With Boltzmann equation in r²SCAN, with Bi's mass set to 138.9, we obtain for TaBiCa2O6 (P21) (temperature: 300, mass of: Bi, mass: 138.9) a share of κ_lat due to interband phonon tunnelling at 300 K (r2SCAN, Boltzmann equation, mass substitution on one element) of 25.43 %, a four-phonon contribution to the total scattering rate of heat-carrying phonons at 300 K with one element's mass modified (BTE, r2SCAN) of 13.7 %, a phonon MFP at 50% κL accumulation at 300 K from the r2SCAN BTE with the atomic mass of one element modified of 27.2 nm, a κL along a at 300 K (BTE, r2SCAN, one element's mass modified) of 2.31 W/(m K), a b-axis lattice thermal conductivity at 300 K (BTE, r2SCAN) with the atomic mass of one element changed of 2.12 W/(m K) and a κL along c at 300 K (r2SCAN BTE, mass of one atomic species changed) of 2.21 W/(m K). With Boltzmann equation in r²SCAN, with Sc's mass set to 88.9, we obtain for GaScO3 (P63cm) (temperature: 300, mass of: Sc, mass: 88.9) a share of κ_lat due to interband phonon tunnelling at 300 K (r2SCAN, Boltzmann equation, mass substitution on one element) of 6.31 %, a four-phonon contribution to the total scattering rate of heat-carrying phonons at 300 K with one element's mass modified (BTE, r2SCAN) of 3.4 %, a phonon MFP at 50% κL accumulation at 300 K from the r2SCAN BTE with the atomic mass of one element modified of 73.4 nm, a κL along a at 300 K (BTE, r2SCAN, one element's mass modified) of 11.08 W/(m K), a b-axis lattice thermal conductivity at 300 K (BTE, r2SCAN) with the atomic mass of one element changed of 11.08 W/(m K) and a κL along c at 300 K (r2SCAN BTE, mass of one atomic species changed) of 12.44 W/(m K). Calculations on Ag2MgSiTe4 (I-4) (temperature: 300, mass of: Si, mass: 118.7) with Boltzmann equation in r²SCAN+rVV10, with Si's mass set to 118.7 yield a share of κ_lat due to interband phonon tunnelling at 300 K (r2SCAN, Boltzmann equation, mass substitution on one element) of 9.62 %, a four-phonon contribution to the total scattering rate of heat-carrying phonons at 300 K with one element's mass modified (BTE, r2SCAN) of 26.8 %, a phonon MFP at 50% κL accumulation at 300 K from the r2SCAN BTE with the atomic mass of one element modified of 34.3 nm, a κL along a at 300 K (BTE, r2SCAN, one element's mass modified) of 0.88 W/(m K), a b-axis lattice thermal conductivity at 300 K (BTE, r2SCAN) with the atomic mass of one element changed of 0.88 W/(m K) and a κL along c at 300 K (r2SCAN BTE, mass of one atomic species changed) of 0.88 W/(m K). Calculations on SnAlAsO6 (P312) (temperature: 300, mass of: Al, mass: 75.0) with Boltzmann equation in r²SCAN, with Al's mass set to 75 yield a share of κ_lat due to interband phonon tunnelling at 300 K (r2SCAN, Boltzmann equation, mass substitution on one element) of 0.80 %, a four-phonon contribution to the total scattering rate of heat-carrying phonons at 300 K with one element's mass modified (BTE, r2SCAN) of 1.9 %, a phonon MFP at 50% κL accumulation at 300 K from the r2SCAN BTE with the atomic mass of one element modified of 110.4 nm, a κL along a at 300 K (BTE, r2SCAN, one element's mass modified) of 30.18 W/(m K), a b-axis lattice thermal conductivity at 300 K (BTE, r2SCAN) with the atomic mass of one element changed of 30.18 W/(m K) and a κL along c at 300 K (r2SCAN BTE, mass of one atomic species changed) of 30.41 W/(m K).